First-principles data

[rev-vdW-DF2] subsurface interstitial N under the Sc-terminated ScSi(010) surface, axes c < a < b, 1.7 N atoms/nm², most stable site 2.15 to 4.3 Å deep (remark: run without spin, though it may be magnetic): vibrational frequency of N in the fixed host (lowest of three modes) = 282 cm⁻¹, vibrational frequency of N in the fixed host (middle of three modes) = 433 cm⁻¹, vibrational frequency of N in the fixed host (highest of three modes) = 513 cm⁻¹
[rev-vdW-DF2] transition state for N diffusion into Ru(10-10), the most weakly bound atom of an adsorbed layer of 10.1 N atoms/nm² (7 per cell), with the others left on the surface, between its most stable site on the surface and that up to 2.15 Å deep (remark: the saddle leads to a state with another adatom moved): vibrational frequency of N in the fixed host (lower of two modes across the path) = 338 cm⁻¹, vibrational frequency of N in the fixed host (higher of two modes across the path) = 750 cm⁻¹
[r2SCAN meta-GGA] an extra N atom in amorphous Ti35Si22N43, in one cell, at the most stable site, with nearby atoms Si 1.69, Ti 1.98, Ti 2.04, Ti 2.11 Å away (remark: a learned potential made the glass): vibrational frequency of N in the fixed host (lowest of three modes) = 465 cm⁻¹, vibrational frequency of N in the fixed host (middle of three modes) = 523 cm⁻¹, vibrational frequency of N in the fixed host (highest of three modes) = 857 cm⁻¹